Crystal	Space group	System	Method	Remark	Result
Zr-Au-Zn compound ZrAuZn	No. 38	-	GGA-PBEsol	-	average DOS within approximately ±0.4 eV of the Fermi level 0.559 states/eV per atom; maximum zone-centre vibrational frequency of the computational cell 229.7 cm⁻¹
Fe2CuAl3	P4/mmm	-	GGA-PBEsol	without LO-TO splitting	highest-frequency Γ mode without LO–TO splitting 379 cm⁻¹
PbSi3Ge8	No. 1	-	GGA-PBEsol	-	cell volume per atom 23.2 Å^3/atom
Ag-Sc-Au-Zn compound Ag3Sc2Au2Zn	No. 115	-	GGA-PBEsol	-	cell volume per atom 17.2 Å^3/atom
ordered Sr0.75Ca0.25S	No. 123	-	ωB97X	-	calculated smallest direct gap 8.134 eV
gold indium bismuth antimonide Au2In2BiSb	No. 160	-	r²SCAN	without LO-TO splitting	highest-frequency Γ mode without LO–TO splitting 125 cm⁻¹
In2Al3GaAs4P2	No. 8	at 4 GPa	HSE	without LO-TO splitting	highest-frequency Γ mode without LO–TO splitting 417 cm⁻¹
aluminum bismuth selenide AlBiSe	No. 11	+2.4% uniaxial strain along [010]	r²SCAN+D3(BJ)	-	strain energy 3.315 meV/atom; longitudinal stress in uniaxial tension (+) or compression (−) 1.464 GPa
titanium vanadium molybdenum carbide Ti2VMoC4	No. 160	-	HSE	-	average DOS within approximately ±0.2 eV of the Fermi level 0.335 states/eV per atom
yttrium nickel boride YNi2B2	No. 15	-	r²SCAN+rVV10	-	ΔEf -0.60 eV atom⁻¹
Zr-Co-Ni compound Zr2CoNi	No. 11	-	MACE-MPA-0 (machine-learned potential)	-	ΔEf -0.40 eV atom⁻¹
Cd2HgSSe2	No. 156	-	r²SCAN	-	hole eff. mass (directional harmonic avg.) 0.131 m_e
CdLa2SiO6	No. 148	-	EV93	-	electron effective mass 0.98 m_e
Ag-In compound Ag5In	No. 12	-	HSE	-	average DOS within approximately ±0.2 eV of the Fermi level 0.252 states/eV per atom
CsSnO6I	No. 149	-	mBEEF	-	ΔEf -1.30 eV atom⁻¹
Ba2MgS2Br2	No. 139	-	BLYP+D3(BJ)	-	bulk modulus B0 41 GPa